a bilayer of BiTeI (I-Bi-Te from the bottom) on BiTeI (Te-Bi-I from the bottom) sliding from AbC AcB to AbC BaC stacking, sites lettered from the bottom, anions in capitals | DFT (LDA) (remark: the same calculation in r2SCAN+rVV10 missed its lab check) | shear domain wall width (Frenkel-Kontorova model) 2.90 nm
In2S3 bilayer (α-In2Se3 type) with the upper layer fourfold side down on the lower layer fourfold side up, sliding from AcBbA BcCaB to AcBbA CaAbC, under +4% biaxial strain, stacking listed bottom to top, anions in uppercase | DFT (LDA) (remark: the same calculation in r2SCAN+rVV10 missed its lab check) | shear domain wall width (Frenkel-Kontorova model) 2.71 nm
an antiparallel bilayer of MgCl2 sliding from AbC AcB to AbC BaC stacking, sites lettered from the bottom, anions in capitals | DFT (LDA) (remark: the same calculation in r2SCAN+rVV10 missed its lab check) | shear domain wall width (Frenkel-Kontorova model) 3.69 nm